Within HISS, a Si dangling bond backed by two C and one N near the nitrided SiO2/4H-SiC(11-20) interface (0.7 Å into the 4H-SiC from interface 2) (remark: one site in one model; the same calculation in HSE06 failed its lab check) is found to have a (+1/0) charge transition level above the VBM of 4H-SiC of 1.66 eV and a (0/-1) charge transition level above the VBM of 4H-SiC of 3.23 eV.
Within HSE06, a near-interface O vacancy in Al2O3/4H-SiC(0001) (interface 1 between 4H-SiC (Si face, (0001)) and amorphous Al2O3, 4.8 Å into the Al2O3, 4 Al nearest neighbours) (remark: one site in one model; a metastable level; a lower structure may be missing; this method missed its lab check) is found to have a (+2/+1) charge transition level above the VBM of 4H-SiC of 1.83 eV, an EC − E(+2/+1) for 4H-SiC of 1.31 eV, an ε(+2/+1) − E_VBM, a-Al2O3 of 3.89 eV and a conduction band minimum of amorphous Al2O3 minus the (+2/+1) charge transition level of 1.55 eV.